{"compound": "hafnium zirconate (HfZrO4)", "space_group": "Pc", "system": "complex of substitutional F on the O site and substitutional Y on the Hf site, polar orthorhombic phase, Hf and Zr in alternate (001) planes, charge -1, spin 1/2, on the O site with 1 Hf and 2 Zr at a mean 2.11 Å, about C1 symmetry, nucleus: Zr with 6 O at 2.11 to 2.39 Å and 1 F at 2.18 Å, with the most spin", "method": "HSE06", "remark": "not checked against measurements; this charge is never the stable one", "⁹¹Zr quadrupole coupling constant CQ [MHz]": 22.5, "EFG asymmetry parameter η": 0.31}
{"compound": "monoclinic zirconium(IV) oxide", "system": "complex of substitutional F on the O site and a F interstitial defect, charge +1, spin 1/2, on the O site with 3 Zr at a mean 2.09 Å, about C1 symmetry, nucleus: Zr with 6 O at 2.05 to 2.29 Å and 2 F at 2.25 to 2.30 Å, 2.29 Å from the atom with the most spin", "method": "PBEsol on HSE06 geometries", "⁹¹Zr quadrupole coupling constant CQ [MHz]": 31.4, "local spin population from Voronoi analysis [electrons]": -0.007}